* α-Ga2O3 [R-3c, rhombohedral], point defect Al_Ga, charge state 0, 1×10²⁰ defects per cm³: PBEsol (partly with r²SCAN force constants) + T-matrix and Boltzmann transport (remark: the same calculation in r2SCAN missed its lab check) mean phonon-defect scattering rate (1.5 THz) 0.13 ns⁻¹, mean phonon-defect scattering rate (2 THz) 0.46 ns⁻¹, mean phonon-defect scattering rate (3 THz) 3.2 ns⁻¹, mean phonon-defect scattering rate (4 THz) 15 ns⁻¹, mean phonon-defect scattering rate (6 THz) 46 ns⁻¹, mean phonon-defect scattering rate (8 THz) 48 ns⁻¹
* 3C-SiC [F-43m, cubic], point defect B_C, charge state -1, free-carrier scattering neglected, defect concentration 1 × 10²⁰ cm⁻³: r²SCAN + T-matrix and Boltzmann transport (remark: this method missed its lab check on dopants that give free carriers; the defect's scattering is probably a little low; the change in the bonds probably reaches beyond the atoms calculated) mean phonon-defect scattering rate (2 THz) 0.012 ns⁻¹, mean phonon-defect scattering rate (3 THz) 0.059 ns⁻¹, mean phonon-defect scattering rate (4 THz) 0.20 ns⁻¹, mean phonon-defect scattering rate (6 THz) 1.3 ns⁻¹, mean phonon-defect scattering rate (8 THz) 7.5 ns⁻¹, mean phonon-defect scattering rate (12 THz) 18 ns⁻¹
* zincite (ZnO), point defect Y_Zn, charge state +1, free-carrier scattering neglected, defect concentration 1 × 10²⁰ cm⁻³: HSE06 (partly with r²SCAN force constants) + T-matrix and Boltzmann transport (remark: the same calculation in r2SCAN missed its lab check on dopants that give free carriers; the defect's scattering is probably a little low; the longest shear waves are probably too slow) mean phonon-defect scattering rate (0.5 THz) 0.28 ns⁻¹, mean phonon-defect scattering rate (1 THz) 4.1 ns⁻¹
* BN [F-43m, cubic], point defect Fe_B, charge q = 0, 2S = 5, n_def = 1×10²⁰ cm⁻³: PBEsol (partly with r²SCAN force constants) + T-matrix and Boltzmann transport (remark: the same calculation in r2SCAN missed its lab check; leaves out scattering by the defect's spin or reorientation) mean phonon-defect scattering rate (3 THz) 0.65 ns⁻¹, mean phonon-defect scattering rate (4 THz) 3.0 ns⁻¹, mean phonon-defect scattering rate (6 THz) 100 ns⁻¹, mean phonon-defect scattering rate (8 THz) 310 ns⁻¹, mean phonon-defect scattering rate (12 THz) 81 ns⁻¹, mean phonon-defect scattering rate (16 THz) 110 ns⁻¹
* C [Fd-3m, cubic], point defect Cd_C, defect conc. 1E20/cm3, q = +1, 3 unpaired e⁻, excl. free-carrier scattering: PBEsol (partly with r²SCAN force constants) + T-matrix and Boltzmann transport (remark: the same calculation in r2SCAN missed its lab check on dopants that give free carriers; leaves out scattering by the defect's spin or reorientation; from a small supercell, whose images affect the defect strongly) mean phonon-defect scattering rate (4 THz) 22 ns⁻¹, mean phonon-defect scattering rate (6 THz) 290 ns⁻¹, mean phonon-defect scattering rate (8 THz) 45 ns⁻¹, mean phonon-defect scattering rate (12 THz) 52 ns⁻¹, mean phonon-defect scattering rate (16 THz) 120 ns⁻¹, mean phonon-defect scattering rate (24 THz) 120 ns⁻¹
* sapphire (Al2O3), point defect P_Al, charge state +2, free-carrier scattering neglected, defect concentration 1 × 10²⁰ cm⁻³: HSE06 (partly with r²SCAN force constants) + T-matrix and Boltzmann transport (remark: the same calculation in r2SCAN missed its lab check on dopants that give free carriers; the defect's scattering is probably a little low) mean phonon-defect scattering rate (2 THz) 0.20 ns⁻¹, mean phonon-defect scattering rate (3 THz) 1.2 ns⁻¹, mean phonon-defect scattering rate (4 THz) 4.9 ns⁻¹, mean phonon-defect scattering rate (6 THz) 73 ns⁻¹, mean phonon-defect scattering rate (8 THz) 100 ns⁻¹, mean phonon-defect scattering rate (12 THz) 130 ns⁻¹
* ZnInGaO4 [R3m, rhombohedral], point defect Fe_Ga, ordered structure, neutral charge state, 5 unpaired electrons, defect concentration 1×10²⁰ cm⁻³: PBEsol (partly with r²SCAN force constants) + T-matrix and Boltzmann transport (remark: the same calculation in r2SCAN missed its lab check; leaves out scattering by the defect's spin or reorientation; the real, disordered material conducts heat much less well) mean phonon-defect scattering rate (0.5 THz) 0.0012 ns⁻¹, mean phonon-defect scattering rate (1 THz) 0.018 ns⁻¹, mean phonon-defect scattering rate (1.5 THz) 0.083 ns⁻¹, mean phonon-defect scattering rate (2 THz) 0.28 ns⁻¹, mean phonon-defect scattering rate (3 THz) 1.9 ns⁻¹, mean phonon-defect scattering rate (4 THz) 3.5 ns⁻¹
* diamond cubic Si, point defect W_Si, charge q = 0, 2S = 2, n_def = 1×10²⁰ cm⁻³: HSE06 (partly with r²SCAN force constants) + T-matrix and Boltzmann transport (remark: the same calculation in r2SCAN missed its lab check; leaves out scattering by the defect's spin or reorientation; from a small supercell, whose images affect the defect strongly) mean phonon-defect scattering rate (1 THz) 1.4 ns⁻¹, mean phonon-defect scattering rate (1.5 THz) 16 ns⁻¹, mean phonon-defect scattering rate (2 THz) 570 ns⁻¹, mean phonon-defect scattering rate (3 THz) 73 ns⁻¹, mean phonon-defect scattering rate (4 THz) 150 ns⁻¹, mean phonon-defect scattering rate (6 THz) 120 ns⁻¹